First-principles data

At the DFT-LDA level, skippenite (Bi2Se2Te) (+3.6% axial strain along [0001] at fixed cross-section) shows a median energy of the optical transitions of 2.233 eV and a hole mass (harmonic mean over directions) of 0.759 m_e.
According to LAK, ordered W0.75Mo0.25O3 (I4mm) (+2.4% axial strain in the [100] direction) has a median energy of the optical transitions of 4.730 eV, an energy relative to the unstrained cell of 10.92 meV/atom and a uniaxial stress, positive in tension of 10.60 GPa.